Simulation summary

## Ti₂Ni₃ [C2/m, #12]
DFT (r2SCAN) results
formation energy per atom: -0.35 eV atom⁻¹

## Rb₂In₂PbSn [P4mm, #99]
OFR2 results
formation energy per atom: -0.27 eV atom⁻¹

## LaAu2B2C [I4/mmm]
hybrid DFT (HSE06) results
formation energy per atom: -0.25 eV atom⁻¹

## SrPt₃Zn₂ [P6/mmm, #191]
SevenNet-0 (machine-learned potential) results
formation energy per atom: -0.75 eV atom⁻¹

## Sc₂MoN₄ [Fddd, #70]
r²SCAN+SOC results
formation energy per atom: -1.28 eV atom⁻¹

## 2H-AuAlO₂ [P6₃/mmc, #194]
DFT-PBEsol results
formation energy per atom: -1.94 eV atom⁻¹

## Cu2TeI5Br [P1]
HSE06+D3(BJ) results
formation energy per atom: -0.48 eV atom⁻¹

## Pb4CdS5 [I4/m]
TM results
formation energy per atom: -0.59 eV atom⁻¹

## In₃AlSb₄ [P-43m, #215]
WC results
remark: doubtful: it includes the strain energy of another functional's geometry
formation energy per atom: -0.09 eV atom⁻¹

## Sc2S [P63/mmc]
DFT (r2SCAN) results
formation energy per atom: -1.34 eV atom⁻¹

## InB5Sb6 [P3m1]
DFT (r2SCAN) results
formation energy per atom: 0.34 eV atom⁻¹

## BaTaNO₂ [P4mm, #99]
RPA@r²SCAN results
formation energy per atom: -2.56 eV atom⁻¹

## SrIn₃ [R-3m, #166]
r²SCAN+D4 results
remark: doubtful: it includes the strain energy of another functional's geometry
formation energy per atom: -0.38 eV atom⁻¹

## PbCd4Se5 [I-4]
DFT (LDA) results
remark: doubtful: it includes the strain energy of another functional's geometry
formation energy per atom: -0.44 eV atom⁻¹

## Hf8Al3Pb [P422]
DFT (LDA) results
remark: doubtful: it includes the strain energy of another functional's geometry
formation energy per atom: -0.18 eV atom⁻¹

## AgPt2Zn2Ga2 [R-3m]
PET-MAD-S 1.6 (machine-learned potential) results
formation energy per atom: -0.44 eV atom⁻¹

## InGaMo₂O₈ [P-3m1, #164]
BLYP results
formation energy per atom: -1.98 eV atom⁻¹

## TlHSnF₆ [P1, #1]
DFT (r2SCAN) results
remark: doubtful: it includes the strain energy of another functional's geometry
formation energy per atom: -2.31 eV atom⁻¹

## Zn₂Hg₂Se₃Te [P3m1, #156]
DFT (r2SCAN) results
formation energy per atom: -0.46 eV atom⁻¹

## Hf2N2S [Immm]
WC results
formation energy per atom: -2.03 eV atom⁻¹

## Ba₂CdGa₂O₆ [C2/m, #12]
r²SCAN+D3(BJ)-ATM results
formation energy per atom: -2.16 eV atom⁻¹

## Ba₂CuPdGe₆ [Amm2, #38]
MACE-MPA-0 (machine-learned potential) results
formation energy per atom: -0.45 eV atom⁻¹

## LiBa₂AgP₂ [P-6m2, #187]
DFT-PBEsol results
formation energy per atom: -0.86 eV atom⁻¹

## Au₂MgSiS₄ [Pmn2₁, #31]
vdW-DF-cx results
remark: doubtful: it includes the strain energy of another functional's geometry
formation energy per atom: -0.59 eV atom⁻¹